Computed values

According to DFT (PBEsol), WMoRu5Ir (Amm2) has an atomic volume of 13.9 Å³ per atom.
At the r²SCAN+D3(BJ)-ATM level, cubic RbGaH4 (F-43m, cubic) shows an atomic volume of 17.4 Å³ per atom.
At the r²SCAN+D3(BJ) level, monoclinic ordered SbSeBr0.5Cl0.5 (Cm, monoclinic) shows an atomic volume of 29.1 Å³ per atom.
At the HSE06 hybrid DFT level, trigonal Pb2SnS2Te (P-3m1, trigonal) (-1.2% uniaxial strain along [0001]) shows an atomic volume of 28.2 Å³ per atom.
At the r2SCAN meta-GGA level, tetragonal Nb3Pd2 (I4/mmm, tetragonal) shows an atomic volume of 16.5 Å³ per atom.
At the rVV10 level, SbAs3O4F4 (P1) shows an atomic volume of 16.8 Å³ per atom.
At the DFT (PBEsol) level, tetragonal Nb2MoZn (P4/mmm, tetragonal) (-0.75% uniaxial strain along [110]) shows an atomic volume of 16.0 Å³ per atom.
At the DFT (PBEsol) level, triclinic Ta8MnMo (P-1, triclinic) (at 7.5 GPa) shows an atomic volume of 16.2 Å³ per atom.